With rev-vdW-DF2, we obtain for the BH/Co(0001) adsorption system a nearest-neighbour B_ads–Co_surf distance of 1.99 Å and a d_B–H of the adsorbed species of 1.20 Å.